Task: estimate the HSE06-D3(BJ)//r2SCAN+rVV10 result for the reaction O-H* + O-Mg(C5H5)* → (O)2Mg* + CpH (later ligand exchange; following O-H* + MgCp2 → O-Mg(C5H5)* + CpH; the grafted Mg is bonded to one O and one OH of the surface) on SiO2(101) (α-cristobalite, 4.9 single silanols/nm²) (1.63 nm² cell) (remark: not checked against measurements; may be largely strain).
Answer: reaction energy to the separated products 0.83 eV, reaction energy with the products still adsorbed -0.09 eV and volatile by-product desorption energy 0.92 eV

Task: estimate the HSE06 hybrid DFT result for the La-Nb pair (La_Hf–Nb_Hf) in m-HfO2 (charge +2, spin 1, about C1 symmetry, nucleus: Hf with 7 O at 2.00 to 2.42 Å, 7.44 Å from the atom with the most spin).
Answer: spin-up minus spin-down electron count in the atom's Voronoi cell -0.014 electrons, Ns↑ − Ns↓ in the atom's PAW sphere -0.001 electrons and d-orbital spin population in the atom's PAW sphere -0.014 electrons